DFT results

At the PBE level, an atomically thin sheet of Si3H (fluorine replacing the outermost hydrogen) shows a mean distance to the nearest neighbour of 2.000 Å, a height between the outermost atoms of 10.31 Å and a distance from a replaced site to the nearest atom of the rest of the film of 1.636 Å.
According to r2SCAN+rVV10, an atomically thin sheet of BiSnSbTe4 (R-3m) (layer number N = 1) has a mean distance to the nearest neighbour of 3.069 Å, a height between the outermost atoms of 11.15 Å and a lattice constant a of 4.354 Å.
At the LDA level, the (010) surface plane of Al3GaAs4 (Cm) (9.9 Å thick film) shows a mean distance to the nearest neighbour of 2.417 Å, a distance between the film's outermost nuclei of 8.375 Å and a shortest distance between two atoms of 2.379 Å.
At the PBEsol level, the (100) surface plane of Ga3In2PAs4 (I-4m2) (8.2 Å thick film) shows a mean distance to the nearest neighbour of 2.468 Å, a distance between the film's outermost nuclei of 6.807 Å and a shortest distance between two atoms of 2.421 Å.
According to PBE, the (110) surface plane of Zn2AuNi2Ti (P4mm) (6.3 Å thick film) has a mean distance to the nearest neighbour of 2.510 Å, a distance between the film's outermost nuclei of 4.412 Å and a shortest distance between two atoms of 2.390 Å.
At the PBEsol level, the (100) surface of Sc4AlN5 (C2/m) (4.5 Å film) shows a mean distance to the nearest neighbour of 1.961 Å, a distance between the film's outermost nuclei of 2.989 Å and a shortest distance between two atoms of 1.885 Å.
At the PBEsol level, the (11-20) surface plane of PtZnAs2 (R3m) (6.0 Å thick film) shows a mean distance to the nearest neighbour of 2.413 Å, a distance between the film's outermost nuclei of 4.899 Å and a shortest distance between two atoms of 2.379 Å.
At the PBE+D3(BJ) level, an atomically thin sheet of Hf3S4Se2 (Cm) (layer count 2) shows a mean distance to the nearest neighbour of 2.566 Å, a height between the outermost atoms of 9.009 Å and a mean spacing of the layers of 5.921 Å.
According to PBE, the (001) surface plane of rocksalt HfN (Fm-3m) (11.3 Å thick film) has a mean distance to the nearest neighbour of 2.233 Å, a distance between the film's outermost nuclei of 9.268 Å and a shortest distance between two atoms of 2.175 Å.
At the PBEsol level, the (010) surface plane of TaTiSi4 (Amm2) (7.1 Å thick film) shows a mean distance to the nearest neighbour of 2.467 Å, a distance between the film's outermost nuclei of 5.811 Å and a shortest distance between two atoms of 2.367 Å.
According to PBE, the (010) surface of Ga4PAs2Sb (Cm) (4.1 Å film) has a mean distance to the nearest neighbour of 2.413 Å, a distance between the film's outermost nuclei of 3.146 Å and a shortest distance between two atoms of 2.317 Å.
At the PBEsol level, the (110) surface plane of CuNiSe2S2 (P2/m) (8.7 Å thick film) shows a mean distance to the nearest neighbour of 2.266 Å, a distance between the film's outermost nuclei of 7.156 Å and a shortest distance between two atoms of 2.116 Å.